First-principles data

Formula, Space group, Case, experiment, Method, Remark, Result
tetragonal NiFr₂H₄, I4/mmm, -, -, r²SCAN+rVV10, -, volume 23.4 Å³ per atom
rhombohedral Zr₅Si₄, R3̄m, -, -, SG4, -, density of states within about 0.2 eV of the Fermi level 0.342 states/eV per atom
tetragonal Al₂MnFe, P4/mmm, -, -, PBEsol, -, longitudinal speed of sound in a polycrystal 7.332 km/s; transverse speed of sound in a polycrystal 4.284 km/s; elastic Debye temperature 617.3 K
triclinic C₁₀H₁₀AuN₂S₈, P1̄, -, -, optB88-vdW, -, formation energy -0.03 eV per atom
NbV4Rh5, P4/mmm, -, -, LDA, doubtful: it includes the strain energy of another functional's geometry, formation energy -0.37 eV per atom
wurtzite GaP, -, at 6 GPa, -, HSE06, -, change in volume -5.845 %
orthorhombic Pb₂MgCaP₄, Ama2, -, -, MACE-MPA-0 (machine-learned potential), -, shear modulus (Hill average) 4.37 GPa; Young's modulus (Hill average) 12.60 GPa; highest zone-centre vibration of the computed cell 353.4 cm⁻¹; energy relative to the I-4 order 25.60 meV/atom; Poisson's ratio (Hill average) 0.441; longitudinal speed of sound in a polycrystal 3.132 km/s
cubic RuHgRb₂F₆, Fm3̄m, -, -, r2SCAN, -, net magnetic moment 0.20 μB per atom
monoclinic Cd₂CaS₃, C2/m, -, -, PET-OMat-S (machine-learned potential), -, lowest optical phonon at the zone centre (negative if imaginary) 63.03 cm⁻¹
AlTi₂C MAX phase, -, -, bulk modulus = 144 GPa (MAX phase), r2SCAN, -, bulk modulus 147 GPa
tetragonal Mg₄CdO₅, I4/mmm, -, -, SevenNet-0 (machine-learned potential), without LO-TO splitting, highest zone-center phonon frequency 591 cm⁻¹
MgZnS2, Pmc21, -3.6% uniaxial strain along [010], -, PBEsol, -, "hole mass (harmonic mean over directions) 0.592 m_e; energy relative to the unstrained cell 5.726 meV/atom; uniaxial stress, positive in tension -2.315 GPa"
tetragonal Al₃CrTi₂Sc₂, I4̄m2, -, -, PET-OMat-S (machine-learned potential), -, formation energy -0.26 eV per atom
YTeF, P63/mmc, +2.4% uniaxial strain along [11-20], -, SevenNet-0 (machine-learned potential), -, "energy relative to the unstrained cell 2.043 meV/atom; uniaxial stress, positive in tension 1.129 GPa"
monoclinic NpSi₂, C2/c, +4.5% biaxial strain in the (001) plane, -, LDA, -, calculated band gap 0.00 eV
TiGeO4, I-4, -, -, vdW-DF2, -, volume 20.9 Å³ per atom
monoclinic Li₂Ge₂Se₃, C2/m, -, -, LDA, -, formation energy -0.60 eV per atom
orthorhombic ZnCs₂Si, Cmcm, -, -, PBEsol, -, calculated band gap 0.50 eV
tetragonal AlCu₄Sc₅, P4/mmm, -, -, PBEsol, -, formation energy -0.31 eV per atom
trigonal ScYCs₂Se₄, P3̄m1, -, -, PBEsol, -, elastic Debye temperature 231.9 K
monoclinic Ti₃Si₂GeN₈, Cm, at 10 GPa, -, LAK, -, mean electron effective mass 1.14 electron masses
monoclinic GaIn₂PAs₂, Pm, -, -, CAM-B3LYP, -, onset of strong absorption (10 per μm) 4.109 eV; reflectance at 589 nm 22.10 %; refractive index at 589 nm 2.774; extinction coefficient at 589 nm 0.000; refractive index at 193 nm 3.518; extinction coefficient at 193 nm 1.492
Ti5Co6Ni, Immm, -, -, PBEsol, -, volume 12.1 Å³ per atom
Fe3Cu2, R-3m, -, -, PBEsol, not the ground state, density of states within about 0.2 eV of the Fermi level 1.084 states/eV per atom; spin polarisation near the Fermi level 17.92 %; largest spin moment on one atom 1.548 μB
tetragonal PdNiPt₂Ge₂, P4̄m2, -, -, MACE-MPA-0 (machine-learned potential), -, elastic constant C11 190.9 GPa; elastic constant C12 158.4 GPa; elastic constant C13 144.3 GPa; elastic constant C33 267.1 GPa; elastic constant C44 -98.74 GPa
monoclinic Sn₂Ta₂S₆TeSe, Cm, -, -, PBEsol, -, formation energy -0.63 eV per atom
monoclinic Pb₂SnSTe₂, C2/m, Immm order, -, HSE06, -, calculated band gap 0.67 eV
Ti4Se7Te, P3m1, -, -, rVV10, -, density of states within about 0.4 eV of the Fermi level 0.452 states/eV per atom
trigonal Cd₂PbSe₂Te, P3m1, -, -, SCAN+rVV10, -, formation energy -0.48 eV per atom
orthorhombic ZnBa₂P₂, Cmc2₁, -, -, r2SCAN, -, calculated smallest direct gap 0.772 eV
double perovskite WCdBa₂O₆, Fm3̄m, -, -, SevenNet-l3i5 (machine-learned potential), -, longitudinal speed of sound in a polycrystal 5.004 km/s; transverse speed of sound in a polycrystal 2.578 km/s; elastic Debye temperature 345.9 K
orthorhombic SAsF₃, Pnma, -, -, r²SCAN+D3(BJ), -, density 2.691 g/cm³; mean distance to the nearest neighbour 1.684 Å; lattice constant a 6.256 Å; lattice constant b 8.139 Å; lattice constant c 7.950 Å; mean distance from the As site to its first shell of neighbours 1.962 Å